At the HSE06 (partly with r²SCAN force constants) + T-matrix and Boltzmann transport level, Cd on Si's site in 3C-SiC in F-43m (charge -2, no free-carrier scattering, 1e20 defects/cm³) (remark: the same calculation in r2SCAN missed its lab check on dopants that give free carriers; the defect's scattering is probably a little low; may not be converged in the phonon mesh; from a small supercell, whose images affect the defect strongly) shows a κL (300 K, defect IFC perturbation only) of 331 W m-1 K-1.
According to HSE06 (partly with r²SCAN force constants) + T-matrix and Boltzmann transport, P at the Al position in wurtzite AlN in P6_3mc, hexagonal (defect charge +2, conc. 1E20 cm-3, w/o free-carrier scattering, directional avg.) (remark: the same calculation in r2SCAN missed its lab check on dopants that give free carriers; the defect's scattering is probably a little low) has a phonon thermal conductivity at room temperature with mean free paths limited to 20 nm by boundary scattering of 31.4 W m-1 K-1, a phonon thermal conductivity at room temperature with mean free paths limited to 100 nm by boundary scattering of 76.7 W m-1 K-1 and a phonon thermal conductivity at room temperature with mean free paths limited to 1000 nm by boundary scattering of 159 W m-1 K-1.
At the HSE06 (partly with r²SCAN force constants) + T-matrix and Boltzmann transport level, F on O's site in bixbyite In2O3 in Ia-3 (charge +1, no free-carrier scattering) (remark: the same calculation in r2SCAN missed its lab check on dopants that give free carriers; the defect's scattering is probably a little low; the change in the bonds probably reaches beyond the atoms calculated) shows a lattice thermal conductivity at room temperature for a defect concentration of 1 × 10¹⁷ cm⁻³ of 12.8 W m-1 K-1, a κ_lat(300 K) at a defect concentration of 1×10¹⁸ cm⁻³ of 12.8 W m-1 K-1, a κL at room temperature with 1 × 10¹⁹ defects/cm³ of 12.7 W m-1 K-1, a phonon thermal conductivity at room temperature and a defect density of 1 × 10²⁰ cm⁻³ of 12.4 W m-1 K-1 and a lattice thermal conductivity (LTC) with 1 × 10^21 defects/cm^3 at room temperature of 10.5 W m-1 K-1.
According to HSE06 (partly with r²SCAN force constants) + T-matrix and Boltzmann transport, H at the Sb position in AlSb in F-43m, cubic (1×10²⁰ cm⁻³ defects in the -2 charge state, H displaced on relaxation into an interstitial–vacancy-like pair, without phonon–carrier scattering) (remark: the same calculation in r2SCAN missed its lab check on dopants that give free carriers; the defect's scattering is probably a little low; from a small supercell, whose images affect the defect strongly; rough, as an atom is too loosely held to be harmonic) has a phonon thermal conductivity at room temperature with mean free paths limited to 20 nm by boundary scattering of 3.30 W m-1 K-1, a phonon thermal conductivity at room temperature with mean free paths limited to 100 nm by boundary scattering of 4.90 W m-1 K-1 and a phonon thermal conductivity at room temperature with mean free paths limited to 1000 nm by boundary scattering of 5.79 W m-1 K-1.
According to r²SCAN + T-matrix and Boltzmann transport, N at a substitutional site in diamond-cubic Ge (q = -1, without phonon-carrier scattering) (remark: this method missed its lab check on dopants that give free carriers; sensitive to a small gap between the defect's levels) has a lattice thermal conductivity at room temperature for a defect concentration of 1 × 10¹⁷ cm⁻³ of 60.4 W m-1 K-1, a κ_lat(300 K) at a defect concentration of 1×10¹⁸ cm⁻³ of 60.1 W m-1 K-1, a κL at room temperature with 1 × 10¹⁹ defects/cm³ of 57.3 W m-1 K-1, a phonon thermal conductivity at room temperature and a defect density of 1 × 10²⁰ cm⁻³ of 42.0 W m-1 K-1 and a lattice thermal conductivity (LTC) with 1 × 10^21 defects/cm^3 at room temperature of 17.1 W m-1 K-1.
At the PBEsol (partly with r²SCAN force constants) + T-matrix and Boltzmann transport level, C at a substitutional site in Si-I (with 1 × 10²⁰ cm⁻³ of charge-neutral defects) (remark: the same calculation in r2SCAN missed its lab check) shows a phonon thermal conductivity at room temperature with mean free paths limited to 20 nm by boundary scattering of 12.3 W m-1 K-1, a phonon thermal conductivity at room temperature with mean free paths limited to 100 nm by boundary scattering of 25.0 W m-1 K-1 and a phonon thermal conductivity at room temperature with mean free paths limited to 1000 nm by boundary scattering of 48.6 W m-1 K-1.
According to r²SCAN + T-matrix and Boltzmann transport, Ta at the In position in zinc-blende InP in F-43m, cubic (defects of charge +2 at 1 × 10²⁰ cm⁻³, no scattering by free electrons or holes) (remark: this method missed its lab check on dopants that give free carriers; the defect's scattering is probably a little low) has a κL (300 K, defect IFC perturbation only) of 26.2 W m-1 K-1.
At the PBEsol (partly with r²SCAN force constants) + T-matrix and Boltzmann transport level, a F interstitial defect in α-Al2O3 (q = -1, w/o free-carrier scattering, directional avg.) (remark: the same calculation in r2SCAN missed its lab check on dopants that give free carriers; the defect's scattering is probably a little low) shows a lattice thermal conductivity at room temperature for a defect concentration of 1 × 10¹⁷ cm⁻³ of 36.5 W m-1 K-1, a κ_lat(300 K) at a defect concentration of 1×10¹⁸ cm⁻³ of 36.4 W m-1 K-1, a κL at room temperature with 1 × 10¹⁹ defects/cm³ of 35.6 W m-1 K-1, a phonon thermal conductivity at room temperature and a defect density of 1 × 10²⁰ cm⁻³ of 30.6 W m-1 K-1 and a lattice thermal conductivity (LTC) with 1 × 10^21 defects/cm^3 at room temperature of 18.4 W m-1 K-1.
At the r²SCAN + T-matrix and Boltzmann transport level, a Co interstitial defect in cubic diamond (C) (q = -1, without phonon-carrier scattering) (remark: this method missed its lab check on dopants that give free carriers; rough, as it's largely extrapolated to long waves) shows a lattice thermal conductivity (LTC) with 1 × 10^21 defects/cm^3 at room temperature of 110 W m-1 K-1.
According to r²SCAN + T-matrix and Boltzmann transport, P on B's site in BN in F-43m (charge +1, 1 unpaired electron, no free-carrier scattering) (remark: this method missed its lab check on dopants that give free carriers; the defect's scattering is probably a little low; leaves out scattering by the defect's spin or reorientation) has a lattice thermal conductivity at room temperature for a defect concentration of 1 × 10¹⁷ cm⁻³ of 813 W m-1 K-1, a κ_lat(300 K) at a defect concentration of 1×10¹⁸ cm⁻³ of 801 W m-1 K-1, a κL at room temperature with 1 × 10¹⁹ defects/cm³ of 715 W m-1 K-1, a phonon thermal conductivity at room temperature and a defect density of 1 × 10²⁰ cm⁻³ of 453 W m-1 K-1 and a lattice thermal conductivity (LTC) with 1 × 10^21 defects/cm^3 at room temperature of 201 W m-1 K-1.
At the PBEsol (partly with r²SCAN force constants) + T-matrix and Boltzmann transport level, a vacancy on P's site in zinc-blende BP in F-43m (charge +1, no free-carrier scattering, 1e20 defects/cm³) (remark: the same calculation in r2SCAN missed its lab check on dopants that give free carriers; from a small supercell, whose images affect the defect strongly; a lower structure may have been missed; this charge state may not be the stable one) shows a phonon thermal conductivity at room temperature with mean free paths limited to 20 nm by boundary scattering of 22.8 W m-1 K-1, a phonon thermal conductivity at room temperature with mean free paths limited to 100 nm by boundary scattering of 44.5 W m-1 K-1 and a phonon thermal conductivity at room temperature with mean free paths limited to 1000 nm by boundary scattering of 74.6 W m-1 K-1.
At the HSE06 (partly with r²SCAN force constants) + T-matrix and Boltzmann transport level, As at the Ga position in hexagonal GaN (uncharged defects, mean over crystal directions) (remark: the same calculation in r2SCAN missed its lab check) shows a lattice thermal conductivity at room temperature for a defect concentration of 1 × 10¹⁷ cm⁻³ of 238 W m-1 K-1, a κ_lat(300 K) at a defect concentration of 1×10¹⁸ cm⁻³ of 234 W m-1 K-1, a κL at room temperature with 1 × 10¹⁹ defects/cm³ of 204 W m-1 K-1, a phonon thermal conductivity at room temperature and a defect density of 1 × 10²⁰ cm⁻³ of 117 W m-1 K-1 and a lattice thermal conductivity (LTC) with 1 × 10^21 defects/cm^3 at room temperature of 47.0 W m-1 K-1.